formula  symmetry  case  theory  remark  result
interstitial H in amorphous In-Zn-O with an In/Zn atomic ratio of 1/3  -  simulation cell of 153 atoms, sample ID 4, Fermi level at the conduction band bottom, energies vs. ½H2  HSE06 (relaxed in HSE06)  a learned potential made the glass; not checked against measurements; includes a lasting rearrangement of the glass  formation energy at the most stable site (charge -1, as a hydroxyl beside two trapped electrons) 1.01 eV
polar orthorhombic (Pca21) ZrO2 with La on 6.25% of the cation sites and compensating vacancies on 1.56% of the O sites  -  (111) thin film under +2% biaxial strain, one quasirandom Zr30La2O63 supercell  DFT-r2SCAN  not checked against measurements  lattice constant a 5.361 Å; lattice constant b 5.142 Å; lattice constant c 5.173 Å
initially clean TiN(100) after adsorption of 11.2 O atoms per nm²  -  removal of one surface atom as Ti(g), surface area of 0.71 nm² per cell  RPBE//r²SCAN+rVV10  not checked against measurements; a rebuilt layer, which a real surface needn't reach; an upper bound; the slab may be too thin  removal energy (at the easiest site found, with any ligands taken from the surface) 11.97 eV
bulk solid SnF4  I4/mmm  etch reaction SnF4(s) + pyridine(g) → SnF4(py)(g) (py = pyridine)  ωB97M-V//r²SCAN+rVV10  only r2SCAN+rVV10 has a lab check's verdict  overall reaction energy per atom removed 0.60 eV
amorphous InGaZnO4 of low density (5.53 g/cm³)  -  O atom (bonded to 1 In, 1 Ga and 1 Zn at 1.84 to 2.10 Å), defect-free, quenched sample 3  LAK on r²SCAN geometries  such values missed their lab check; a learned potential made the glass  quadrupole coupling C_Q of ¹⁷O 5.05 MHz
gas-phase dissociative electron attachment e⁻ + SiPhF3 → SiF3 + Ph⁻  -  -  B2GP-PLYP-D3(BJ)//ωB97X-D3(BJ)  not checked against measurements  thermochemical threshold energy at 0 K 3.64 eV
gaseous CrO2Cl2  -  name: dichlorodioxochromium  ωB97M-V//ωB97X-D3(BJ)  -  change in the cation's energy on relaxing from the neutral's geometry (the cation is rearranged) -0.79 eV; change in the anion's energy on relaxing from the neutral's geometry -0.48 eV
a-SiO2 with a surface OH coverage of 4.1 per nm²  -  reaction O-H* + Ru(tmm)(CO)3 → O-Ru(CO)3(tmm·H)* (Ru(tmm)(CO)3 = tricarbonyl(trimethylenemethane)ruthenium) at a full inhibitor layer of 2,2,6,6-tetramethyl-3,5-heptanedione (enol) (bound by Hthd + OH* → C11H19O2* + H2O; 1.4 per nm²), less one molecule per cell,, A = 1.45 nm² per cell  ωB97M-V//r²SCAN+rVV10  not checked against measurements; one patch of a glass that a learned potential made; the slab has a lower form  transition-state energy (relative to the separated reactants) 0.27 eV; activation barrier (from the adsorbed state) 1.15 eV; shift of the transition-state energy by the inhibitor (inhibited less uninhibited surface, each at its best site) 0.13 eV; reaction energy (from the separated reactants to the adsorbed products) -1.01 eV
clean (0001) surface of ruthenium  -  tetrakis(dimethylamido)hafnium adsorbed on a full inhibitor layer of butylphosphonic acid (bound by BuPO3H2 → PC4H10O3* + ½ H2; 5.7 per nm²), less one molecule per cell,, A = 1.57 nm² per cell  r²SCAN+rVV10  the reference layer relaxed to a lower form  shortest distance from the molecule's N to an inhibitor's H 2.58 Å; height of the precursor's Hf above the undisturbed layer's top heavy atom 2.6 Å; net Bader charge of the adsorbed molecule 0.02 e
m-HfO2  -  P replacing O (P_O), charge 0, spin 1/2, on the O site with 3 Hf at a mean 2.08 Å, about C1 symmetry, nucleus: O with 4 Hf at 2.16 to 2.24 Å, 2.76 Å from the atom with the most spin  DFT-HSE06  this charge is never the stable one  principal ¹⁷O hyperfine value (smallest in size) -30.3 MHz; principal ¹⁷O hyperfine value (middle in size) -30.3 MHz; principal ¹⁷O hyperfine value (largest in size) -61.4 MHz; core-polarization part of the isotropic ¹⁷O hyperfine coupling 8.22 MHz
SH on P's site in free-standing monolayer phosphorene  -  -  r²SCAN+rVV10  -  most stable charge with Fermi level in mid gap 0.00 e
chlorine-terminated Si(001)-2×1 surface, in-plane strain −1.5% (positive = tensile)  -  reaction GeH4(g) + Cl* → H* + GeH3Cl(g) (exchange with a surface group; the two bonds swap partners) at a surface Si atom, A = 2.29 nm² per surface cell  RPBE//r²SCAN+rVV10  not checked against measurements; includes a rearrangement after desorption  desorption energy of the gaseous product -1.14 eV
electron-impact dissociative attachment of SeOCl gas forming SeCl and O⁻  -  -  B2GP-PLYP-D3(BJ)//ωB97X-D3(BJ)  not checked against measurements  thermochemical threshold energy at 0 K 2.51 eV
unsupported 6-cation-layer slab model of the rutile (P42/mnm) GeO2 (101) surface  -  both in-plane lattice parameters strained by +2%, bare faces  r²SCAN+rVV10  not checked against measurements  in-plane stress along the cell's 4.49 Å edge (of the equally strained bulk crystal, positive if tensile) 7.24 GPa; in-plane stress perpendicular to the cell's 4.49 Å edge (of the equally strained bulk crystal, positive if tensile) 8.74 GPa; in-plane shear stress magnitude along the cell's 4.49 Å edge (of the equally strained bulk crystal) 0.00 GPa; surface stress along the cell's 4.49 Å edge (positive if tensile) 0.01 N/m; surface stress perpendicular to the cell's 4.49 Å edge (positive if tensile) -6.86 N/m; magnitude of the shear surface stress along the cell's 4.49 Å edge 0.00 N/m
pristine copper (111) substrate  -  Cl atom (bonded to 3 Cu of the surface; one of 2 alike) of reacted SOCl2 (split into OS (on Cu) and 2 × Cl (on Cu)), at a coverage of 1.14/nm²  RPBE ΔSCF on r²SCAN+rVV10 geometries  other products may be lower  core-level Cl 2p3/2 binding energy (from the Fermi level, calibrated to one measured line) 198.33 eV
reaction Si2H6(a) → SiH3SiH2(a) + H(a) on PtSi(011), Si termination, b < a < c axis convention  -  -  harmonic transition-state theory on RPBE//rev-vdW-DF2  the reactant is unbound in this method, so this means little  log10 of the forward rate constant in s⁻¹ (200 °C) 9.5; log10 of the forward rate constant in s⁻¹ (300 °C) 9.9; log10 of the forward rate constant in s⁻¹ (400 °C) 10.2